Compound & Space group & System & Functional & Remark & Result \\
\hline
ordered Mg$_{0.5}$Zn$_{0.5}$Se & P$\bar{4}$m2, no. 115 & vanadium incorporated on the Mg sublattice, chemically ordered alloy & DD-RSH-CAM & this method missed its lab check on levels & ZPL of the conduction-band-to-defect transition (initial charge state +1) 2.06 eV; relaxation energy for electron capture in charge state +1 0.54 eV; ⟨ħω⟩ (e⁻ capture, initial q = +1) 26 meV; lower limit of the Huang-Rhys parameter for electron capture at q = +1 20.7; classical electron capture barrier for charge state +1 1.08 eV; luminescence peak if a centre of charge +1 captures an electron radiatively 1.53 eV \\
ordered In$_{0.25}$Al$_{0.75}$As & P$\bar{4}$3m, no. 215 & Li$_{In}$, chemically ordered alloy & HSE06 & not converged with the cell's size; may be too deep & ZPL of the conduction-band-to-defect transition (initial charge state -1) 1.59 eV; relaxation energy for electron capture in charge state -1 0.43 eV; ⟨ħω⟩ (e⁻ capture, initial q = -1) 32 meV; lower limit of the Huang-Rhys parameter for electron capture at q = -1 13.6; classical electron capture barrier for charge state -1 0.77 eV; luminescence peak if a centre of charge -1 captures an electron radiatively 1.16 eV \\
ordered ZnSe$_{0.25}$S$_{0.75}$ & P$\bar{4}$3m, no. 215 & Bi$_{S}$, chemically ordered alloy & DD-RSH-CAM & this method missed its lab check on levels & 0–0 transition energy for hole capture starting from charge state -1 2.04 eV; lattice relaxation energy for hole capture by the -1 charge state 0.45 eV; mean phonon energy of the q → q + 1 hole-capture transition with q = -1 25 meV; lower-bound Huang-Rhys factor for capture of a hole by the defect with charge -1 18.3; classical barrier for nonradiative hole capture in charge state -1 1.40 eV; luminescence peak if a centre of charge -1 captures a hole radiatively 1.59 eV \\
ordered Ga$_{0.125}$Al$_{0.875}$N & Cm, no. 8 & Ba$_{Al}$, alloy with ordered site occupancy, 2a crystallographic site with 4 adjacent nitrogen atoms, 1.90 Å away on average & r²SCAN with HSE06 band edges + a polaron self-interaction correction & this method missed its lab check on levels & ZPL of the conduction-band-to-defect transition (initial charge state 0) 3.34 eV; relaxation energy for electron capture in charge state 0 0.72 eV; ⟨ħω⟩ (e⁻ capture, initial q = 0) 67 meV; lower limit of the Huang-Rhys parameter for electron capture at q = 0 10.8; classical electron capture barrier for charge state 0 2.37 eV; photoluminescence linewidth at 300 K for recombination of a conduction-band electron with the defect in charge state 0 0.56 eV \\
Pb2ZrTiO6 & R3m & Er on Pb's site, on the 3a site with 9 O neighbours at a mean 2.77 Å & DD-RSH-CAM & this method missed its lab check on levels & 0–0 transition energy for hole capture starting from charge state 0 3.18 eV; lattice relaxation energy for hole capture by the 0 charge state 1.08 eV; mean phonon energy of the q → q + 1 hole-capture transition with q = 0 79 meV; classical barrier for nonradiative hole capture in charge state 0 1.01 eV; luminescence peak if a centre of charge 0 captures a hole radiatively 2.09 eV; PL FWHM (300 K, hole capture, initial charge 0) 0.72 eV \\
ordered Mg$_{0.125}$Zn$_{0.875}$Se & F$\bar{4}$3m, no. 216 & N$_{i}$, chemically ordered alloy & HSE06 & a lower state may be missing; this method missed its lab check on levels & 0–0 transition energy for hole capture starting from charge state -1 1.68 eV; lattice relaxation energy for hole capture by the -1 charge state 0.82 eV; mean phonon energy of the q → q + 1 hole-capture transition with q = -1 30 meV; classical barrier for nonradiative hole capture in charge state -1 0.23 eV; luminescence peak if a centre of charge -1 captures a hole radiatively 0.86 eV; PL FWHM (300 K, hole capture, initial charge -1) 0.51 eV \\
tetragonal BaTiO3 & P4mm & Au on Ti's site & DD-RSH-CAM & the perfect host is probably unstable at 0 K & 0–0 transition energy for hole capture starting from charge state -2 2.31 eV; lattice relaxation energy for hole capture by the -2 charge state 1.27 eV; mean phonon energy of the q → q + 1 hole-capture transition with q = -2 75 meV; lower-bound Huang-Rhys factor for capture of a hole by the defect with charge -2 16.9; classical barrier for nonradiative hole capture in charge state -2 0.22 eV; luminescence peak if a centre of charge -2 captures a hole radiatively 1.05 eV \\